Within r²SCAN, orthorhombic Mg-Rh-Al compound MgRhAl2 [#63] is found to have an average Mg Bader charge of 1.58 e, an average Rh Bader charge of -3.90 e and an average Al Bader charge of 1.16 e.
Within r²SCAN, cubic K4(O2)6Cl [#204] is found to have a magnetization M of 0.06 μ_B/atom.
Within r²SCAN, tetragonal V-Fe-Co compound VFe6Co [#123] is found to have a mean atomic volume of 11.8 Å3/atom.
monoclinic Mn-Zn-Ga compound MnZn6Ga2 [#12] was studied in r²SCAN, where its E_form equals -0.01 eV/atom.
monoclinic Mg-Zn-Ga compound Mg8ZnGa2 [#12] was studied in r²SCAN, where its EFG tensor eigenvalue V_zz for Zn equals -1.64 ×10²¹ V/m², its EFG asymmetry parameter η at the Zn site equals 0.35, its magnitude of the Zn quadrupole coupling constant equals 4.84 MHz, its highest nuclear quadrupole resonance frequency of zinc equals 1.42 MHz, its EFG tensor eigenvalue V_zz for Ga equals 2.26 ×10²¹ V/m² and its EFG asymmetry parameter η at the Ga site equals 0.93.
Within r2SCAN shifted to the HSE06 gap, monoclinic IrSbP [#14] is found to have a computed E_onset − E_g of 0.16 eV, a photon energy hν at the 10 per micron onset of direct absorption of 1.98 eV, a 589 nm absorption coefficient due to k-conserving transitions of 20 per μm and a photovoltaic efficiency limit of a 0.5 μm film from direct optical transitions of 27.6 %.
hexagonal Zr-Ni-Rh-Al compound Zr3Ni2RhAl3 [#189] was studied in r²SCAN, where its real part of the dielectric function at 633 nm equals 2.0 and its imaginary permittivity ε″ at 633 nm equals 29.
Within r²SCAN, tetragonal scandium aluminum germanide (Sc2AlGe2) [#127] is found to have a scandium 3d density of states at the Fermi energy per eV per scandium atom of 0.57, an aluminum 3p density of states at the Fermi energy per eV per aluminum atom of 0.091, a germanium 4s density of states at the Fermi energy per eV per germanium atom of 0.016 and a germanium 4p density of states at the Fermi energy per eV per germanium atom of 0.18.
monoclinic Mg-Pd-Cu compound Mg8Pd2Cu [#12] was studied in r²SCAN, where its EFG tensor eigenvalue V_zz for Pd equals 2.45 ×10²¹ V/m², its EFG asymmetry parameter η at the Pd site equals 0.19, its magnitude of the Pd quadrupole coupling constant equals 39.1 MHz, its highest nuclear quadrupole resonance frequency of palladium equals 11.6 MHz, its EFG tensor eigenvalue V_zz for Cu equals 1.25 ×10²¹ V/m² and its EFG asymmetry parameter η at the Cu site equals 0.57.
orthorhombic strontium bismuth sulfide (Sr4BiS2) [#63] was studied in r2SCAN+rVV10, where its DOS effective mass m_d* of the conduction band equals 0.40 m₀, its N_c at 300 K equals 6.4e+18 per cm³, its ΔE to next CB (same spin) equals 0.19 eV, its hole effective mass m_p* equals 6.0 m₀, its density of states effective mass of holes equals 6.5 m₀ and its valence band effective density of states N_v at 300 K equals 4.2e+20 per cm³.
Within r²SCAN, aktashite (Cu6Hg3As4S12) is found to have a computed VBM–CBM gap of 0.53 eV.
Within r2SCAN+U, orthorhombic magnesium manganese oxide (MgMnO2) [#59] is found to have a conduction-band effective mass along b of 0.34 m₀, an electron effective mass along c of 0.35 m₀ and an electron effective mass along [100] of 0.36 m₀.
cubic Hf-Nb-Mn-Co compound HfNbMnCo [#216] was studied in r²SCAN, where its CIELAB lightness L* equals 78, its CIE a* equals 1, its b* coordinate in CIELAB colour space equals -2 and its C*_ab equals 3.
Within r2SCAN+rVV10, Sr8As3PBr4 [R-3m] is found to have an electron band mass of 0.45 m₀.
triclinic HgTeO3 [#2] was studied in r2SCAN shifted to the HSE06 gap, where its photon energy hν at the 1 per micron onset of direct absorption equals 3.85 eV, its computed E_onset − E_g equals 0.29 eV, its photon energy hν at the 10 per micron onset of direct absorption equals 4.13 eV, its 589 nm absorption coefficient due to k-conserving transitions equals 0.00 per μm and its photovoltaic efficiency limit of a 0.5 μm film from direct optical transitions equals 0.2 %.
trigonal CsDyGeBr6 [#149] was studied in r2SCAN+rVV10, where its DOS effective mass m_d* of the conduction band equals 2.4 m₀, its N_c at 300 K equals 9.5e+19 per cm³, its splitting between the lowest and second-lowest conduction bands equals 0.24 eV, its hole effective mass m_p* equals 20 m₀, its density of states effective mass of holes equals 16 m₀ and its valence band effective density of states N_v at 300 K equals 1.6e+21 per cm³.